Computed values

NiAgSn₆ (space group R-3, No. 148) | r2SCAN | minimum Ni–Sn interatomic distance 2.53 angstrom | minimum Ag–Sn interatomic distance 2.87 angstrom
Ba₆PtS (space group R-3, No. 148) | r2SCAN | minimum Ba–Pt interatomic distance 3.16 angstrom | minimum Ba–S interatomic distance 3.21 angstrom
TlNbO(P2O7) (space group P21/c) | r2SCAN + spin-orbit coupling | valence-band spin-splitting energy 0.00 meV | linear-in-k valence-band spin-splitting parameter 0.00 eV Å | magnitude of the conduction-band spin splitting 0.00 meV | CB spin-splitting coefficient α 0.00 eV Å
C2H4N4 (space group Cc) | r2SCAN+rVV10 shifted to the HSE06 gap | absorption threshold for vertical transitions at α = 1 μm⁻¹ 6.77 eV | computed onset–gap separation (E_onset − E_gap) 0.00 eV | absorption threshold for vertical transitions at α = 10 μm⁻¹ 6.81 eV | optical absorption coefficient for vertical transitions at a wavelength of 589 nm 0.00 per μm | ideal solar cell efficiency for a 0.5 μm thick absorber with direct absorption only 0.0 %
BaAg2In2 (space group I4/mmm) | r2SCAN | ΔHf -0.36 eV per atom
TiRuPdAl (space group P4mm, No. 99) | r2SCAN | DOS(EF) 0.47 per eV per atom
BaCaS2 (space group P4/nmm) | r2SCAN+rVV10 | electron occupation of the 5p subshell per barium atom 6.0 | occupied Ba 5p band centre relative to the VBM -11.37 eV | electron occupation of the 3p subshell per sulfur atom 5.5 | occupied S 3p band centre relative to the VBM -1.03 eV
MgIrPdGa (space group Pmmm) | r2SCAN | K0 170 GPa